Simulation summary

* HgBe3S3Te [P3m1]: r²SCAN me* 0.30 m_e